Calculated properties

Task: estimate the r²SCAN+rVV10 result for the reaction Ti-O + NH3 → Ti-NH2 + H-O of one molecule with one Ti-O bond in glassy SrTiO3 (at one 1.77 Å bond picked for a low transition state, with the attacked Ti bonded to 5 O, and the leaving O to 1 Ti and 3 Sr at angles of 91°, 100° and 147° to the bond, before the molecule comes) (remark: a learned potential made the glass).
Answer: atoms-in-molecules (AIM) charge on the Ti undergoing attack 2.22 e and Bader charge of the leaving oxygen -1.26 e

Task: estimate the r²SCAN+rVV10 result for the reaction Ti-O + NH3 → Ti-NH2 + H-O of one molecule with one Ti-O bond in amorphous TiSi2O6 (at one 1.93 Å bond picked as typical, with the attacked Ti bonded to 5 O, and the leaving O to 3 Ti at angles of 92° and 128° to the bond, before the molecule comes) (remark: a learned potential made the glass).
Answer: atoms-in-molecules (AIM) charge on the Ti undergoing attack 2.27 e and Bader charge of the leaving oxygen -1.18 e